Computed values

3C-SiC in F-43m, interstitial Si, 3C polytype, charge +2, spin 1, about C3v symmetry, nucleus: Si with 4 C at 1.82 to 2.01 Å and 1 Si at 2.38 Å, 2.38 Å from the atom with the most spin, mean of 3 alike
functional: PBEsol on HSE06 geometries
remark: the ground state is unsure; the cell is far too small for this state
spin density integrated over the atom's Voronoi cell: 0.031 electrons

baddeleyite-type hafnium oxide, W_Hf-O_i, charge -1, spin 1/2, about C1 symmetry, nucleus: W with 8 O at 1.96 to 2.33 Å, part of the defect and with the most spin
functional: HSE06
spin density integrated over the atom's Voronoi cell: 0.774 electrons
s-orbital spin population in the atom's PAW sphere: 0.048 electrons
spin-up minus spin-down p occupation in the atom's PAW sphere: 0.002 electrons
integrated d spin density inside the atomic PAW sphere: 0.749 electrons